{"formula": "Ge dangling bond backed by two Si and one Ge near the interface of SiO2 on relaxed Si0.75Ge0.25(001)", "case": "0.9 angstroms inside the Si0.75Ge0.25 from interface 1", "xc": "HSE06", "remark": "one site in one model; this method failed its lab check on Si and SiC", "effective correlation energy U (charge 0) [eV]": 0.75}